Computed values

[rev-vdW-DF2] Hf(CH3)* + CH2* formation from Hf(CH2)(CH3)* on the (210) plane of HfSi with a terminating Si layer (unit cell edges b < c < a) (remark: this method puts whole depositions too far uphill): ΔE of reaction with adsorbates at infinite separation = 0.42 eV